Computed values

## Y5Rh2Te2 (Cmce)
r²SCAN+rVV10 results
electrons per atom (filled shells, Te 5p): 4.6
band centre from the Fermi level (filled shells, Te 5p): -3.99 eV